[SOGGA] fluorite-type PtSn2 in Fm-3m, Ca substituting for Pt, 1 in 8 (remark: doubtful): substitution energy = 2.60 eV
[DFT (LDA)] ZnIn3AsTe4 in P1, Cd substituting for Zn, 1 in 4 (remark: doubtful: it includes the strain energy of another functional's geometry): substitution energy = 0.12 eV
[MACE-MPA-0 (machine-learned potential)] TaV3Te8 in P-6m2, Sb substituting for Te (site 4 of 4), 1 in 24 (remark: doubtful: it includes the strain energy of another functional's geometry): substitution energy = 0.61 eV
[r²SCAN+rVV10] Ni3Ga7 in Im-3m, Fe substituting for Ni, 1 in 12: substitution energy = 1.74 eV